Computed values

| formula | case | theory | remark | electric quadrupole coupling constant C_Q of the O-17 nucleus [MHz] | electric field gradient asymmetry parameter |
|---|---|---|---|---|---|
| am-InGaZnO4 | O atom (bonded to 2 In, 1 Ga and 1 Zn; 2.95 Å from the defect) at interstitial H (charge -1; as H on metal; nearest metals Zn at 1.6 Å, Zn at 1.8 Å, Ga at 2.6 Å, Zn at 2.7 Å and In at 3.2 Å) | r2SCAN meta-GGA | such values missed their lab check; a learned potential made the glass; usually not the lowest form at this charge | 1.94 | 0.85 |